DFT results

At the r²SCAN level, interstitial Na at the core of the basal 90° Shockley partial dislocation with Si core atoms in SiC (P6₃mc) (4H polytype, Burgers vector 1/3⟨1-100⟩, line along ⟨11-20⟩, glide plane (0001), core structure: glide set, with the single-period reconstruction, one defect per 12.3 Å of line) shows a distance between sodium and its closest atom in the bulk, charge +1 of 2.09 Å and a q_Löwdin(Na), bulk, defect charge +1 of 0.82 e.